DFT results

orthorhombic Rb2MnBr2Cl2 [Cmm2, #35], m/n superlattice, m = 2, n = 2; r2SCAN (remark: not the ground state); S-wave velocity of the polycrystalline material: 1.624 km s⁻¹; θ_D from elastic constants: 170.1 K
tetragonal ZrTiNb4Cd2 [P-4m2, #115], m/n superlattice, m = 1, n = 1; HISS; computed band-gap energy: 0.00 eV
tetragonal CrNi4 [I4/m, #87]; MS0 (remark: doubtful: it includes the strain energy of another functional's geometry); ΔH_f: 0.12 eV atom⁻¹
monoclinic Zr8MnNi [C2/m, #12], m/n superlattice, m = 1, n = 1; PBEsol; mean atomic volume: 19.6 Å³ per atom
trigonal Ru3As2 [P-3m1, #164]; MS-PBEl; DOS near E_F (about ±0.4 eV): 0.688 states/eV per atom
fergusonite lutetium orthoniobate [C2/c, #15]; MGGAC; m_h* (harmonic average over directions): 1.780 m_e
IrRhSi2 [P21/m], 1 + 1 superlattice; r2SCAN; computed band-gap energy: 0.00 eV
tetragonal Hf2ZrGeN4O2 [P4mm, #99], m/n superlattice, m = 1, n = 1; HSE06; computed band-gap energy: 0.88 eV
trigonal Cs6TeSe5 [P31m, #157]; r2SCAN; mean atomic volume: 46.7 Å³ per atom
orthorhombic Ni2CuAl3 [Cmmm, #65]; SOGGA; DOS near E_F (about ±0.4 eV): 0.289 states/eV per atom
cubic ordered Ta0.5Nb0.5V2 [F-43m, #216]; PBEsol; mean atomic volume: 14.7 Å³ per atom
KFeO3 [Pm-3m]; vdW-DF-C09 (remark: doubtful: it includes the strain energy of another functional's geometry); ΔH_f: -1.43 eV atom⁻¹
monoclinic SrCaVO3 [P2/m, #10], m/n superlattice, m = 1, n = 1; MACE-MPA-0 (machine-learned potential) (remark: not the ground state); bulk modulus B_0: 119 GPa
cubic cadmium monoxide (CdO) [Fm-3m, #225]; rev-vdW-DF2; computed band-gap energy: 0.00 eV; vs experiment: optical gap 2.1 eV (mostly optical gaps, may exceed electronic gap)
tetragonal CaNiPdGeSi [P4/nmm, #129], m/n superlattice, m = 1, n = 1; MACE-MPA-0 (machine-learned potential); bulk modulus B_0: 90 GPa
monoclinic Mg3Cd3S2Te4 [Cm, #8]; HSE06; a-axis length: 18.96 Å; b-axis lattice constant: 4.459 Å; lattice parameter c: 8.885 Å; mass per unit volume: 4.479 g/cm^3; average nearest-neighbor distance: 2.655 Å; angle β between the conventional lattice vectors a and c: 103.5 deg